DFT results

| Formula | Symmetry | Method | Softest optical mode frequency at q = 0 (negative if unstable) [cm⁻¹] |
|---|---|---|---|
| Sr2BaAl | P4mm | vdW-DF | 56.78 |